Simulation summary

1. monoclinic HfO$_2$, fluorine–hydrogen complex (F$_{\mathrm{O}}$–H$_{\mathrm{i}}$), on the O site with 3 Hf neighbours at a mean 2.08 Å, net spin 0 μB at charge 0 and 1 μB at charge -1: DFT-r2SCAN (remark: one charge is never the lowest (negative U); one charge would lose its carrier to a band; such energies were too low in their lab check) vertical optical transition energy for electron ionization at q = -1 0.65 eV
2. beta-Si$_3$N$_4$, oxygen-for-nitrogen substitution (O$_{\mathrm{N}}$), on the N site with 3 Si neighbours at a mean 1.74 Å, net spin 1 μB at charge -2 and 0 μB at charge -3, in a metastable form at charge -3: DD-r2SCAN (remark: it has rearranged away from the named sites; one charge is never the lowest (negative U); such values missed their lab check) vertical optical transition energy for electron ionization at q = -3 2.45 eV, vertical transition energy for radiative hole capture, initial charge state -3 4.50 eV, vertical photoionisation energy for hole release from charge state -2 6.92 eV